[MS2] SiGe (P3m1), (11-20) surface, film thickness: 7.9 Å, termination: H: calculated smallest direct gap = 1.588 eV
[PBEsol+D3(BJ)] 2H-zinc selenide, (11-20) surface, 6.1 Å thick film (remark: doubtful: it includes the strain energy of another functional's geometry): surface energy = 0.6 J/m2 [measured: ZnSe (F-43m): surface energy 0.6 J/m² ((110) face, fracture energy, fracture experiments)]